Ti2PTe2 in R-3m, No. 166 was studied in r2SCAN+rVV10, where its mass per unit volume equals 5.73 g/cm^3, its signed distance to the hull of all other phases (positive above) equals -12 meV atom⁻¹, its cohesive energy equals 4.72 eV atom⁻¹ and its Fermi-level density of states equals 0.40 per eV per atom.
Within r²SCAN, Ti3MnMg2O8 in P213, No. 198 is found to have a mass per unit volume of 4.06 g/cm^3, a signed distance to the hull of all other phases (positive above) of 35 meV atom⁻¹ and a cohesive energy of 6.10 eV atom⁻¹.